First-principles data

Within DFT-r2SCAN, the (100) surface of BaAu [Pnma] (12.4 Å film) is found to have a surface energy of 0.60 J/m². Within N12, a (110)-oriented surface of RuNi3Al4 [P4/mmm, #123] (6.2 Å film) is found to have a work function of 4.55 eV. Within MACE-MPA-0 (machine-learned potential), Fe at the Rh position in YbRh2Si2 [I4/mmm, #139] (1 in 10) is found to have a substitution energy of 1.23 eV. Within DFT-PBEsol, a (100)-oriented surface of Y8Ag2Ga [C2/m, #12] (8.4 Å film) is found to have a work function of 3.30 eV.